Compound & System & Functional & Remark & Mixing enthalpy ΔH_mix with respect to AsN and SbN in the same 2D structure [meV per atom] \\
\hline
Sb3AsN4 & sheet & SCAN & doubtful: it includes the strain energy of another functional's geometry & 7.359 \\
SbAsN2 & sheet & PET-OMat-S (machine-learned potential) & - & -2.263 \\